Calculated properties

When effenbergerite (CuBaSi₄O₁₀) is calculated with HSE06, the calculated smallest direct gap is 5.36 eV.

When CoLiFr₂F₆ [C2/m] is calculated with HSE06, the calculated smallest direct gap is 4.05 eV and the calculated band gap including spin-orbit coupling is 3.94 eV.

When La₂CBr₂ [R-3m] is calculated with HSE06, the calculated smallest direct gap is 1.08 eV and the calculated band gap including spin-orbit coupling is 1.07 eV.

We ran HSE06 on Ca₃SiAs₄ [Pnma] and found that its calculated smallest direct gap is 1.74 eV and its calculated band gap including spin-orbit coupling is 1.73 eV.

We ran HSE06 on Lu2Hf2O7 [C2/m] and found that its calculated smallest direct gap is 5.98 eV, its calculated band gap including spin-orbit coupling is 5.75 eV and its calculated smallest same-k valence-to-conduction gap with SOC is 5.94 eV.

We ran HSE06 on SrAg2SeS [I4cm] and found that its calculated smallest direct gap is 1.83 eV and its calculated band gap including spin-orbit coupling is 1.77 eV.

When CrZnF₅ [C2/c] is calculated with HSE06, the calculated smallest direct gap is 4.75 eV.

Measurements on Ga8O5(BO4)(BO3)3 (C2/m) find a band gap of 4.46 eV (powder, sol-gel synthesis) and a band gap of 4.46 eV (powder, hydrothermal synthesis). When Ga8O5(BO4)(BO3)3 [Cm] is calculated with HSE06, the calculated smallest direct gap is 4.84 eV and the calculated band gap including spin-orbit coupling is 4.82 eV.

We ran HSE06 on PuThO₄ [R-3m] and found that its calculated smallest direct gap is 3.30 eV.

When V₂NaK₃O₇ [C2/m] is calculated with HSE06, the calculated smallest direct gap is 5.15 eV and the calculated band gap including spin-orbit coupling is 5.05 eV.

When calcium ferrite-type Sc₂SrO₄ is calculated with HSE06, the calculated smallest direct gap is 5.15 eV and the calculated band gap including spin-orbit coupling is 5.15 eV.

We ran HSE06 on CsRb2NpO5 [Immm] and found that its calculated smallest direct gap is 3.13 eV, its calculated band gap including spin-orbit coupling is 2.55 eV and its calculated smallest same-k valence-to-conduction gap with SOC is 2.70 eV.